First-principles data

Pt5AlP (P4/mmm)
functional: r2SCAN
B_0: 241 GPa

LaIrIn5 (P4/mmm), spin polarization neglected
functional: r2SCAN
B_0: 77 GPa

B2 ZrRu (Pm-3m)
functional: r2SCAN
B_0: 193 GPa

NaLuF4 (P3)
functional: r2SCAN
B_0: 92 GPa

Pt5Al3 (Pbam)
functional: PBE
B_0: 200 GPa

ZnTa2O6 (P21/c), no spin
functional: r2SCAN
B_0: 179 GPa

Ga2Zr4TiN3 (R3m)
functional: PBE
B_0: 159 GPa

ScZrBi (Pmmn)
functional: PBE
B_0: 83 GPa

GaAl3O6 (Pc)
functional: PBE
B_0: 222 GPa

Rh8IrAg3Zn12 (P4/mmm)
functional: r2SCAN
B_0: 172 GPa

cubic Hf3N4 (I-43d)
functional: PBE
B_0: 206 GPa
lab value: bulk modulus = 250 GPa (cubic Th3P4 type, approximate, preliminary, pressure derivative fixed at 4)

Cs2BaHgCl6 (Fm-3m)
functional: r²SCAN+rVV10
B_0: 27 GPa

CsPdAgAs2 (P21/m)
functional: r2SCAN
B_0: 16 GPa

Yb2Al4O (P-6m2)
functional: r2SCAN
B_0: 67 GPa

Ruddlesden–Popper K2SrTa2O7
functional: r2SCAN
B_0: 111 GPa

Ta2RuB2 (P4/mbm)
functional: r2SCAN
B_0: 306 GPa

Y2MgGe2 (P4/mbm)
functional: r2SCAN
B_0: 78 GPa

MgPd (P4/mmm), spin polarization neglected
functional: r2SCAN
B_0: 105 GPa

PtInGa (P4/nmm)
functional: r2SCAN
B_0: 119 GPa

Mn2O3 (Pmma)
functional: r2SCAN
B_0: 190 GPa
lab value: Mn2O3 (phase not stated): bulk modulus = 169.1 GPa

Mo3GeSi5 (I4mm)
functional: r2SCAN
B_0: 211 GPa

MnMo2N3 (P4/mmm)
functional: r2SCAN
B_0: 287 GPa

EuZnPF (P4/nmm)
functional: r2SCAN
B_0: 67 GPa

CaBe(CO3)2 (P-4)
functional: r2SCAN
B_0: 36 GPa

GdCuSi (P63/mmc)
functional: r2SCAN
B_0: 95 GPa

Ti3NiAl5 (Imma)
functional: r2SCAN
B_0: 129 GPa

CsGaTi2O6 (Immm)
functional: r²SCAN+rVV10
B_0: 83 GPa

Ti3RuPd4 (P4/mmm)
functional: r2SCAN
B_0: 190 GPa

LaPt2 (Cmmm)
functional: PBE
B_0: 106 GPa

MgCo6P4 (P-6m2)
functional: r2SCAN
B_0: 213 GPa

Ce2Co3Si (R-3m)
functional: PBE
B_0: 136 GPa

Sc3FeAl3Si2 (P-62m), spin polarization neglected
functional: r2SCAN
B_0: 113 GPa